Simulation summary

## amorphous InGaZnO_x (In/Ga/Zn molar ratio 4/1/1), O atom (bonded to 3 In and 1 Ga at 2.05 to 2.42 Å), pristine, quenched model 3
LAK on r2SCAN geometries results
remark: such values missed their lab check; a learned potential made the glass
¹⁷O quadrupole coupling C_Q (eQV_zz/h): -2.44 MHz

## gas-phase dissociative electron attachment e⁻ + In(vinyl)3 → In(vinyl)2 + C2H3⁻
B2GP-PLYP-D3(BJ)//ωB97X-D3(BJ) results
remark: not checked against measurements
thermochemical threshold at 0 K: 2.49 eV

## amorphous indium zinc oxide with an atomic In:Zn ratio of 1:1, O atom (bonded to 1 In and 3 Zn at 1.93 to 2.18 Å) (the lower in coupling of 2 such), pristine, quenched model 2
LAK on r2SCAN geometries results
remark: such values missed their lab check; a learned potential made the glass
¹⁷O quadrupole coupling C_Q (eQV_zz/h): -1.87 MHz

## a free-standing (111) film of 5 cation layers cut from non-polar orthorhombic (Pbcn) HfO2, indexed on a 4.9 × 5.7 × 5.2 Å cell, bare
r2SCAN+rVV10 results
remark: not checked against measurements; the k-mesh can miss a band edge
VBM depth below the mean vacuum level of the two faces: 7.04 eV
χ (mean of both faces): 2.48 eV
computed E_g (counting any surface states): 4.56 eV